{"compound": "amorphous C43Si36H21 at 2.476 g/cm³", "method": "r²SCAN+rVV10", "remark": "a learned potential made the glass", "harmonic heat capacity (100 K) [J/(g K)]": 0.167, "harmonic heat capacity (150 K) [J/(g K)]": 0.341, "harmonic heat capacity (200 K) [J/(g K)]": 0.514, "harmonic heat capacity (250 K) [J/(g K)]": 0.671, "harmonic heat capacity (300 K) [J/(g K)]": 0.806, "harmonic heat capacity (400 K) [J/(g K)]": 1.01}
{"compound": "Ni–La–P metallic glass (69 at.% Ni, 25 at.% La and 6 at.% P)", "method": "r²SCAN", "remark": "a learned potential made the glass", "harmonic heat capacity (500 K) [J/(g K)]": 0.317, "harmonic heat capacity (600 K) [J/(g K)]": 0.319}
{"compound": "Fe–Co–B metallic glass (55 at.% Fe, 20 at.% Co and 25 at.% B)", "method": "r²SCAN", "remark": "a learned potential made the glass", "harmonic heat capacity (500 K) [J/(g K)]": 0.512, "harmonic heat capacity (600 K) [J/(g K)]": 0.522}
{"compound": "a-Si:H (18 at.% H, density 2.229 g/cm³)", "method": "r²SCAN+rVV10", "remark": "a learned potential made the glass", "harmonic heat capacity (100 K) [J/(g K)]": 0.304, "harmonic heat capacity (150 K) [J/(g K)]": 0.473, "harmonic heat capacity (200 K) [J/(g K)]": 0.608, "harmonic heat capacity (250 K) [J/(g K)]": 0.706, "harmonic heat capacity (300 K) [J/(g K)]": 0.777, "harmonic heat capacity (400 K) [J/(g K)]": 0.865}
{"compound": "a-As–Te–Se (13 at.% As, 31 at.% Te and 56 at.% Se)", "method": "r²SCAN+rVV10", "remark": "a learned potential made the glass", "harmonic heat capacity (500 K) [J/(g K)]": 0.263, "harmonic heat capacity (600 K) [J/(g K)]": 0.264}
{"compound": "a-Al-La-O-N (cation ratio Al:La = 95:5, N/(N+O) = 0.5)", "method": "r²SCAN+rVV10", "remark": "a learned potential made the glass", "harmonic heat capacity (500 K) [J/(g K)]": 0.906, "harmonic heat capacity (600 K) [J/(g K)]": 0.955}
{"compound": "a-Nb₀.₅₅Ga₀.₄₅Ox", "method": "r²SCAN+rVV10", "remark": "a learned potential made the glass", "harmonic heat capacity (100 K) [J/(g K)]": 0.205, "harmonic heat capacity (150 K) [J/(g K)]": 0.305, "harmonic heat capacity (200 K) [J/(g K)]": 0.383, "harmonic heat capacity (250 K) [J/(g K)]": 0.441, "harmonic heat capacity (300 K) [J/(g K)]": 0.486, "harmonic heat capacity (400 K) [J/(g K)]": 0.545}
{"compound": "a-InMgOx (In:Mg = 90:10)", "method": "r²SCAN+rVV10", "remark": "a learned potential made the glass", "harmonic heat capacity (500 K) [J/(g K)]": 0.433, "harmonic heat capacity (600 K) [J/(g K)]": 0.444}
{"compound": "a-Al₀.₆₈Hf₀.₁₉Si₀.₁₃Ox", "method": "r²SCAN+rVV10", "remark": "a learned potential made the glass", "harmonic heat capacity (100 K) [J/(g K)]": 0.175, "harmonic heat capacity (150 K) [J/(g K)]": 0.289, "harmonic heat capacity (200 K) [J/(g K)]": 0.387, "harmonic heat capacity (250 K) [J/(g K)]": 0.468, "harmonic heat capacity (300 K) [J/(g K)]": 0.532, "harmonic heat capacity (400 K) [J/(g K)]": 0.620}
{"compound": "a-Ge–As–Sb–Te (33 at.% Ge, 30 at.% As, 6 at.% Sb and 31 at.% Te)", "method": "r²SCAN+rVV10", "remark": "a learned potential made the glass", "harmonic heat capacity (500 K) [J/(g K)]": 0.263, "harmonic heat capacity (600 K) [J/(g K)]": 0.264}
{"compound": "amorphous aluminum boron oxide (B/(Al+B) = 0.26)", "method": "r²SCAN+rVV10", "remark": "a learned potential made the glass", "harmonic heat capacity (500 K) [J/(g K)]": 1.06, "harmonic heat capacity (600 K) [J/(g K)]": 1.13}
{"compound": "amorphous Mo50Nb32Ni18", "method": "r²SCAN", "remark": "a learned potential made the glass; some cells are partly ordered", "harmonic heat capacity (100 K) [J/(g K)]": 0.179, "harmonic heat capacity (150 K) [J/(g K)]": 0.226, "harmonic heat capacity (200 K) [J/(g K)]": 0.248, "harmonic heat capacity (250 K) [J/(g K)]": 0.260, "harmonic heat capacity (300 K) [J/(g K)]": 0.266, "harmonic heat capacity (400 K) [J/(g K)]": 0.273}